{"compound": "AlB2", "system": "(10-11) film, about 10 Å thick, with Mn for the outermost Al", "method": "LDA", "net spin moment [Bohr magnetons per atom]": 0.4}
{"compound": "Sr2PtNSb", "space_group": "P4/mmm", "system": "In substituting for Sb, 1 in 6", "method": "r²SCAN", "length of lattice vector a [Å]": 5.703, "unit cell dimension c [Å]": 3.777, "average distance from the dopant site to its 8 nearest neighbors [Å]": 3.450, "relative change in volume per atom [%]": -0.185}
{"compound": "Ga₂ZnAgSc₄", "space_group": "R3̄m, #166", "system": "La_Sc (8-fold site), 1 out of 16", "method": "PBEsol", "ΔE_sub [eV]": 1.0}
{"compound": "InMg₅", "space_group": "C2/m, #12", "system": "Ca_Mg (site 3 of 3), 1 out of 45", "method": "mBEEF", "remark": "doubtful: it includes the strain energy of another functional's geometry", "ΔE_sub [eV]": 0.0}